We ran PBEsol on Ta2 Ti1(110) surface (space group I4/mmm, tetragonal) (slab thickness = 11.6 Å) and found that its work function is 4.76 eV. When Al1 Ga1 Zn2 Zr2(11-20) surface (space group P-6m2, hexagonal) (slab thickness = 8.5 Å) is calculated with HSE06, the work function is 4.47 eV. When a (001) film of Ir2Ni (about 12 Å thick ({110} on the underlying cubic axes), with Pd for the outermost Ir) is calculated with HSE06, the work function is 4.01 eV. We ran MS1 on a (100) film of Ir8Rh (about 8 Å thick ({110} on the underlying cubic axes), with Au for the outermost Ir) and found that its work function is 5.24 eV.